[PBE] MoW2O9 [Cmmm], +3.6% biaxial strain in the (001) plane, other dimensions held: strain energy = 50.37 meV atom⁻¹, average of the two in-plane principal stresses (tension taken as positive) = 13.67 GPa